Calculated properties

DFT (PBEsol) gives intermetallic Fe2InPb in Imm2, #44 a FeIn–FePb mixing energy (P6/mmm endmembers as reference) of -39.69 meV per atom, a Hill-averaged Poisson ratio of 0.261, a polycrystalline longitudinal sound velocity of 4.167 km s⁻¹, a transverse acoustic velocity v_T in polycrystalline form of 2.370 km s⁻¹ and a Debye temperature Θ_D from the average sound velocity of 299.4 K. BEEF-vdW predicts that intermetallic AgCuGa2 in Pmm2, #25 has a calculated energy gap of 0.00 eV.